Calculated properties

According to MACE-MPA-0 (machine-learned potential), PtCu5Sn6 [C2/m] (+3% biaxial strain in the (001) plane) has an atomic volume of 20.3 Å^3/atom.
According to PET-OMat-S+D3(BJ) (machine-learned potential), Cd6ZnSTe6 [Cm] has an atomic volume of 32.1 Å^3/atom.